Calculated properties

Calculations on NbNi₂Sn in #225 with GAM yield an average DOS within approximately ±0.2 eV of the Fermi level of 0.639 states/eV per atom, an average electron speed at the Fermi level of 3.771 10⁵ m/s, a direction-averaged Drude plasma frequency of 4.228 eV and a ⟨ρλ⟩ (orientational average) of 11.10 10⁻¹⁶ Ω m².
Calculations on V₄AuGa in #65 with OFR2 yield an average DOS within approximately ±0.2 eV of the Fermi level of 1.160 states/eV per atom.